Computed values

•Si≡C3 defect near the SiO2/4H-SiC(11-20) interface, 0.8 Å into the 4H-SiC from interface 1, total charge 0, reaction: Si-H + H2O → Si-OH + H2 / HSE06 (remark: one path at one site in one model; the reactants have a lower arrangement; the products have a lower arrangement; not checked against measurements) / reaction energy ΔEr (EFS − EIS): 1.17 eV